{"formula": "LaZn2SbAs", "sg": "P4/nmm", "xc": "r2SCAN meta-GGA", "formation enthalpy [eV/atom]": -0.6}
{"formula": "CdMgSeTe", "sg": "R3m", "xc": "HSE06 hybrid DFT", "atomic volume [A^3/atom]": 31}
{"formula": "TiFe3Cd2", "sg": "P4/mmm", "xc": "PET-OMat-S (machine-learned potential)", "C44 [GPa]": 64.86, "ν (Hill average)": 0.326, "longitudinal wave velocity of the polycrystalline aggregate [km/s]": 4.125, "polycrystalline transverse sound velocity [km/s]": 2.096, "θD^el [K]": 281.3}
{"formula": "Zn6TeS5", "sg": "P31m", "xc": "WC", "remark": "doubtful: it includes the strain energy of another functional's geometry", "formation enthalpy [eV/atom]": -0.7}
{"formula": "RhPtAl2", "sg": "P4/mmm", "xc": "r2SCAN meta-GGA", "calculated E_gap [eV]": 0.0}
{"formula": "Y3Pt2Au3", "sg": "P-62m", "xc": "DFT-LDA", "atomic volume [A^3/atom]": 20}
{"formula": "Nb6InGa", "sg": "Pm-3", "xc": "HSE03", "calculated E_gap [eV]": 0.0}
{"formula": "NCl", "sg": "P-1", "xc": "PET-OMat-S (machine-learned potential)", "remark": "doubtful: it includes the strain energy of another functional's geometry", "formation enthalpy [eV/atom]": -0.2}
{"formula": "cubic perovskite BaNbO3", "sg": "Pm-3m", "xc": "HSE06 hybrid DFT", "DOS within ~0.2 eV of EF [states/eV per atom]": 0.210}
{"formula": "CuAu-type InGaP2", "case": "+2.4% biaxial strain in the (001) plane, other dimensions held", "xc": "DFT (PBEsol)", "average nearest-neighbor distance [Å]": 2.457, "min. Ga–1NN distance [Å]": 2.424, "largest Ga–ligand distance in the first coordination shell [Å]": 2.424}
{"formula": "CdAl2SnO6", "sg": "P-3m1", "case": "+1% biaxial strain in the (0001) plane", "xc": "MACE-MPA-0+D3(BJ) (machine-learned potential)", "strain energy Es [meV per atom]": 0.872, "mean in-plane stress σ∥ (positive = tensile) [GPa]": 1.077}
{"formula": "Cr3Si-type Nb3Si", "xc": "r2SCAN meta-GGA", "DOS within ~0.2 eV of EF [states/eV per atom]": 1.289}
{"formula": "HfZrSi2", "sg": "P4/mmm", "case": "+3% uniaxial strain along [100], other dimensions held", "xc": "SCAN", "calculated E_gap [eV]": 0.0}
{"formula": "CsLaO2", "sg": "R-3m", "xc": "DFT (PBEsol)", "atomic volume [A^3/atom]": 21}
{"formula": "GdNiSi", "sg": "I41md", "xc": "r2SCAN meta-GGA", "DOS within ~0.2 eV of EF [states/eV per atom]": 0.672, "electron spin polarization in an energy window around EF [%]": 9.87, "largest local magnetic moment (spin contribution) [Bohr magnetons]": 6.843}
{"formula": "SrCa2N2", "sg": "P-3m1", "xc": "r2SCAN meta-GGA", "atomic volume [A^3/atom]": 19}